At the RPBE at r²SCAN's lattice level, lanthanum incorporated on the calcium sublattice next to oxygen incorporated on the fluorine sublattice in calcium fluoride (CaF2) in Fm-3m (C3v-symmetric defect, net charge 0) shows a bond length O-La (at the defect) of 2.176 Å.